Formula; System; Method; Remark; Result
low-density SiO2 glass; reaction Si-O + NH3 → Si-NH2 + H-O of one molecule with one Si-O bond, one representative site, d(Si–O) = 1.61 Å, ∠Si–O–Si = 146°, attacked Si bound to 4 O, leaving O to 2 Si; r2SCAN+rVV10; "the glass is a bond-switching model; the starting state may be no true minimum"; theoretical Eg(Γ) of the cell in the reactant complex 4.79 eV
GeSe in the amorphous state; reaction Ge-Ge + HF → Ge-F + H-Ge of one molecule with one Ge-Ge bond, at one representative 2.55 Å bond, attacked Ge coordinated to 2 Se and 2 Ge, leaving Ge coordinated to 3 Se and 1 Ge at 105°, 115° and 132° to that bond; PBE0-D3(BJ) on r2SCAN+rVV10 geometries; a learned potential made the glass; "theoretical supercell bandgap at the Γ point prior to insertion of the molecule 1.97 eV; theoretical Eg(Γ) of the cell in the reactant complex 1.97 eV; theoretical Eg (Γ point, TS) 1.78 eV; theoretical HOMO–LUMO gap of the product cell at Γ 1.86 eV"
Zr2Al2O7 in the amorphous state; reaction Al-O + H2 → Al-H + H-O of one molecule with one Al-O bond, at a representative 1.83 Å Al–O bond, with the attacked Al coordinated by 5 O, and the leaving O by 2 Al and 1 Zr at 105° and 152° to that bond; PBE0-D3(BJ) on r2SCAN+rVV10 geometries; a learned potential made the glass; "theoretical supercell bandgap at the Γ point prior to insertion of the molecule 6.10 eV; theoretical Eg(Γ) of the cell in the reactant complex 6.10 eV; theoretical Eg (Γ point, TS) 5.84 eV; theoretical HOMO–LUMO gap of the product cell at Γ 5.91 eV"
H-free a-SiO_xC_y with 9 at.% C (cell composition Si42C10O64); reaction Si-C + HCl → Si-Cl + H-C of one molecule with one Si-C bond, single typical site, bond length 1.89 Å, target Si coordination: 2 O and 2 C, leaving C coordination: 4 Si, angles to the bond at C: 84°, 103°, 112°; PBE0-D3(BJ) on r2SCAN+rVV10 geometries; the glass is a bond-switching model; "theoretical supercell bandgap at the Γ point prior to insertion of the molecule 6.84 eV; theoretical Eg(Γ) of the cell in the reactant complex 6.67 eV; theoretical Eg (Γ point, TS) 6.13 eV; theoretical HOMO–LUMO gap of the product cell at Γ 6.80 eV"
WO3 in the amorphous state; reaction W-O + HCl → W-Cl + H-O of one molecule with one W-O bond, one bond chosen for product stability, 1.76 Å long, coordination 5 O at the attacked W and 2 W at the leaving O, angle at that O 126°; PBE0-D3(BJ) on r2SCAN+rVV10 geometries; "a learned potential made the glass; its cells are open ones, with large voids"; theoretical supercell bandgap at the Γ point prior to insertion of the molecule 4.34 eV
Ga2O3 in the amorphous state; reaction Ga-O + HCl → Ga-Cl + H-O of one molecule with one Ga-O bond, one typical bond, r = 2.01 Å, θ(Ga–O–Ga) = 107°/131° to it, nearest neighbors of attacked Ga: 6 O, of leaving O: 3 Ga; PBE0-D3(BJ) on r2SCAN+rVV10 geometries; "a learned potential made the glass; the molecule falls apart with no barrier"; theoretical HOMO–LUMO gap of the product cell at Γ 4.54 eV
GeS2 in the amorphous state; reaction Ge-S + H2S → Ge-SH + H-S of one molecule with one Ge-S bond, one representative site, d(Ge–S) = 2.21 Å, ∠Ge–S–Ge = 98°, attacked Ge bound to 4 S, leaving S to 2 Ge; PBE0-D3(BJ) on r2SCAN+rVV10 geometries; a learned potential made the glass; "theoretical supercell bandgap at the Γ point prior to insertion of the molecule 2.79 eV; theoretical Eg(Γ) of the cell in the reactant complex 2.69 eV; theoretical Eg (Γ point, TS) 2.77 eV; theoretical HOMO–LUMO gap of the product cell at Γ 2.74 eV"
InGaZnO4 in the amorphous state; reaction Ga-O + HBr → Ga-Br + H-O of one molecule with one Ga-O bond, attack on Ga with 5 O ligands, at one bond of length 1.87 Å selected for a low TS, leaving O attached to 2 Ga and 1 Zn at 115° and 123° relative to the bond; PBE0-D3(BJ) on r2SCAN+rVV10 geometries; "a learned potential made the glass; the molecule falls apart with no barrier; the attacked bond doesn't fully break"; theoretical HOMO–LUMO gap of the product cell at Γ 3.25 eV
amorphous sp² network of BN; reaction B-N + HBr → B-Br + H-N of one molecule with one B-N bond, one scissile bond of 1.44 Å selected for a low-lying transition state, with 3 N around the target B and 3 B around the leaving N, whose other bonds are at 106° and 112° to it; PBE0-D3(BJ) on r2SCAN+rVV10 geometries; "the glass is a bond-switching model; the molecule falls apart with no barrier; the attacked bond doesn't fully break"; theoretical HOMO–LUMO gap of the product cell at Γ 4.02 eV
La2Si2O7 in the amorphous state; reaction Si-O + H2 → Si-H + H-O of one molecule with one Si-O bond, at a representative 1.61 Å Si–O bond, with the attacked Si coordinated by 4 O, and the leaving O by 1 Si and 2 La at 95° and 139° to that bond; PBE0-D3(BJ) on r2SCAN+rVV10 geometries; a learned potential made the glass; "theoretical supercell bandgap at the Γ point prior to insertion of the molecule 6.96 eV; theoretical Eg(Γ) of the cell in the reactant complex 6.97 eV"
amorphous AlN; reaction Al-N + CH3OH → Al-OCH3 + H-N of one molecule with one Al-N bond, at one 1.89 Å bond picked as typical, with the attacked Al bonded to 4 N, and the leaving N to 4 Al at angles of 100°, 121° and 122° to the bond; PBE0-D3(BJ) on r2SCAN+rVV10 geometries; a learned potential made the glass; theoretical supercell bandgap at the Γ point prior to insertion of the molecule 4.14 eV
H-containing amorphous SiBCN (8 at.% H, simulated as Si28B24N54C8H10); reaction B-N + CH3OH → B-OCH3 + H-N of one molecule with one B-N bond, one typical site, d(B–N) = 1.44 Å, attacked B bound to 2 N + 1 C, leaving N to 2 B + 1 Si, ∠(attacked–leaving–neighbor) = 117°, 121°; r2SCAN+rVV10; "the glass is a bond-switching model; this glass's gap and easiest reactions may be those of defects"; "theoretical supercell bandgap at the Γ point prior to insertion of the molecule 2.49 eV; theoretical Eg(Γ) of the cell in the reactant complex 2.57 eV"
amorphous ZnSnO3; reaction Sn-O + NH3 → Sn-NH2 + H-O of one molecule with one Sn-O bond, at one 1.96 Å bond picked for a low transition state, with the attacked Sn bonded to 5 O, and the leaving O to 1 Sn and 2 Zn at angles of 110° and 112° to the bond; PBE0-D3(BJ) on r2SCAN+rVV10 geometries; a learned potential made the glass; "theoretical supercell bandgap at the Γ point prior to insertion of the molecule 3.13 eV; theoretical Eg(Γ) of the cell in the reactant complex 3.20 eV"
H12Si108 model of a-Si:H with 10% H; reaction Si-H + NH3 → Si-NH2 + H2 of one molecule with one Si-H bond, at a 1.5 Å bond chosen as representative, where the Si under attack has one H neighbor at 1.50 Å and three Si at 2.33, 2.35 and 2.48 Å, and the leaving H is bound to 1 Si; PBE0-D3(BJ) on r2SCAN+rVV10 geometries; "a learned potential made the glass; the highest of 2 saddles"; theoretical Eg (Γ point, TS) 2.22 eV
Si22C22O33H66 model of organosilicate glass (SiCOH) with a methyl-to-silicon ratio of 1; reaction Si-CH3 + H2S → Si-SH + CH4 of one molecule with one Si-CH3 bond, scissile bond of 1.85 Å chosen to give a low-energy product, attacked Si center bearing 2 O and 2 C, departing C bearing 3 H and 1 Si, angled 111°, 111° and 112° from that bond; PBE0-D3(BJ) on r2SCAN+rVV10 geometries; the glass is a bond-switching model; "theoretical supercell bandgap at the Γ point prior to insertion of the molecule 7.66 eV; theoretical Eg(Γ) of the cell in the reactant complex 6.78 eV; theoretical Eg (Γ point, TS) 5.86 eV; theoretical HOMO–LUMO gap of the product cell at Γ 6.97 eV"
TeO2 in the amorphous state; reaction Te-O + HF → Te-F + H-O of one molecule with one Te-O bond, one site chosen for a low-lying TS, d(Te–O) = 1.89 Å, ∠Te–O–Te = 107°, 4 O on the attacked Te, 2 Te on the leaving O; r2SCAN+rVV10; a learned potential made the glass; "theoretical supercell bandgap at the Γ point prior to insertion of the molecule 3.00 eV; theoretical Eg(Γ) of the cell in the reactant complex 2.95 eV; theoretical HOMO–LUMO gap of the product cell at Γ 3.03 eV"